Simulation summary

clean TiN (100) facet, Mo(CO)6 adsorbed on a full inhibitor layer of iodoethane (bound by EtI → C2H5* + I*; 1.7 per nm²), less one molecule per cell,, 1.78 nm² supercell; transition-state theory on optB88-vdW//r2SCAN+rVV10 (remark: not checked against measurements; its electronic state is in doubt; with estimated vibrations); activation energy for molecular desorption from the Arrhenius equation at 250 °C 1.26 eV; decadic logarithm of the molecular desorption rate constant in s⁻¹ at 150 °C 3.8; decadic logarithm of the molecular desorption rate constant in s⁻¹ at 250 °C 6.7; decadic logarithm of the molecular desorption rate constant in s⁻¹ at 350 °C 8.7
amorphous HfO₂ surface bearing 6.7 OH groups per nm², reaction C4H11O3Si* + H* → C4H10 + H2O3Si* at a full inhibitor layer of butyltrihydroxysilane (bound by Si(nBu)(OH)3 + OH* → SiC4H11O3* + H2O; 4.2 per nm²), 1.19 nm² supercell; r2SCAN+rVV10 (remark: this method missed its lab check on layers' densities and losses; one patch of a glass that a learned potential made; other bonds change too); ΔEr (products adsorbed on the surface) 0.30 eV; reaction energy to the separated products 0.47 eV; reaction energy for desorption of the gaseous product 0.17 eV
amorphous SiO₂ surface bearing 4.1 OH groups per nm², reaction O-H* + Ru(tmm)(CO)3 → O-Ru(CO)3(tmm·H)* (Ru(tmm)(CO)3 = tricarbonyl(trimethylenemethane)ruthenium) at a full inhibitor layer of phenylphosphonic acid (bound by PhPO3H2 + OH* → PC6H6O3* + H2O; 3.4 per nm²), less one molecule per cell,, 1.45 nm² surface unit cell, gas-phase pressure of 10 Pa; transition-state theory on r2SCAN+rVV10 (remark: not checked against measurements; one patch of a glass that a learned potential made; the product can fall back, so it assumes a further step that takes 1 s; the slab has a lower form; with estimated vibrations); log10 of the net turnover frequency in s⁻¹ at 150 °C, neglecting competing reactions -15.2; log10 of the net turnover frequency in s⁻¹ at 250 °C, neglecting competing reactions -15.0; log10 of the net turnover frequency in s⁻¹ at 350 °C, neglecting competing reactions -14.9